DFT results

monoclinic ZrO2 [P21/c], F on O's site next to Ge on Zr's site, charge 0, spin 1/2, on the O site with 3 Zr at a mean 2.09 Å, about C1 symmetry, nucleus: O with 3 Zr at 2.11 to 2.19 Å, 2.43 Å from the atom with the most spin | PBEsol on HSE06 geometries (remark: this charge is never the stable one) | isotropic ¹⁷O hyperfine coupling a: -25.8 MHz | axial ¹⁷O hyperfine coupling b (A∥ = a + 2b): -7.16 MHz | quadrupole coupling eQVzz/h of ¹⁷O: -0.64 MHz | net spin on the atom (in its Voronoi cell): 0.057 electrons
monoclinic hafnia [#14], Ti–Ca defect pair (TiHf–CaHf), charge -1, spin 1/2, about C1 symmetry, nucleus: O with 3 Hf at 2.15 to 2.18 Å and 1 O at 2.16 Å, with the most spin | PBEsol on HSE06 geometries (remark: this charge is never the stable one) | isotropic ¹⁷O hyperfine coupling a: -46.9 MHz | axial ¹⁷O hyperfine coupling b (A∥ = a + 2b): -77.1 MHz | quadrupole coupling eQVzz/h of ¹⁷O: -6.90 MHz | net spin on the atom (in its Voronoi cell): 0.488 electrons
beta-gallium(III) oxide [#12], Sn–Fe defect pair (SnGa–FeGa), charge +1, spin 5/2, on the Ga site with 6 O at a mean 2.00 Å and the Ga site with 6 O at a mean 2.00 Å, about C1 symmetry, nucleus: O with 2 Ga at 1.84 Å and 1 Fe at 1.93 Å, 1.93 Å from the atom with the most spin | HSE06 | isotropic ¹⁷O hyperfine coupling a: -16.3 MHz | axial ¹⁷O hyperfine coupling b (A∥ = a + 2b): -1.98 MHz | quadrupole coupling eQVzz/h of ¹⁷O: 5.73 MHz | field-gradient asymmetry η: 0.18 | net spin on the atom (in its Voronoi cell): 0.125 electrons | net s spin on the atom (in its PAW sphere): 0.010 electrons
cubic yttria [#206], Sn atom occupying an Y lattice site (SnY), charge -2, spin 1/2, on the Y site with 6 O at a mean 2.28 Å, about C3 symmetry, nucleus: O with 4 Y at 2.26 to 2.32 Å, 4.64 Å from the atom with the most spin, mean of 3 alike | PBEsol on HSE06 geometries (remark: this charge is never the stable one) | isotropic ¹⁷O hyperfine coupling a: -1.19 MHz | axial ¹⁷O hyperfine coupling b (A∥ = a + 2b): -0.20 MHz | quadrupole coupling eQVzz/h of ¹⁷O: -0.79 MHz | net spin on the atom (in its Voronoi cell): 0.003 electrons
alpha-Al2O3 [R-3c], Cl on O's site next to Si on Al's site, charge +1, spin 1/2, about C1 symmetry, nucleus: O with 3 Al at 1.81 to 1.92 Å, 2.46 Å from the atom with the most spin | DD-PBE0 on HSE06 geometries (remark: this charge is never the stable one) | isotropic ¹⁷O hyperfine coupling a: -47.5 MHz | axial ¹⁷O hyperfine coupling b (A∥ = a + 2b): -8.25 MHz | quadrupole coupling eQVzz/h of ¹⁷O: 2.93 MHz | net spin on the atom (in its Voronoi cell): 0.064 electrons
argutite (germania), Cr atom occupying a Ge lattice site (CrGe), charge -1, spin 3/2, about D2h symmetry, nucleus: O with 3 Ge at 1.86 to 1.92 Å, 3.46 Å from the atom with the most spin, mean of 4 alike | r2SCAN on HSE06 geometries (remark: in a test radical the isotropic part was over 25% off the all-electron value) | isotropic ¹⁷O hyperfine coupling a: -1.31 MHz | axial ¹⁷O hyperfine coupling b (A∥ = a + 2b): -0.25 MHz
HfSiO4 [I41/amd], F on O's site next to Si on Hf's site, charge +2, spin 1/2, about C1 symmetry, nucleus: O with 1 Si at 1.67 Å and 1 Hf at 2.15 Å, with the most spin | PBEsol on HSE06 geometries | isotropic ¹⁷O hyperfine coupling a: -21.1 MHz | axial ¹⁷O hyperfine coupling b (A∥ = a + 2b): -76.8 MHz | quadrupole coupling eQVzz/h of ¹⁷O: -7.33 MHz | net spin on the atom (in its Voronoi cell): 0.502 electrons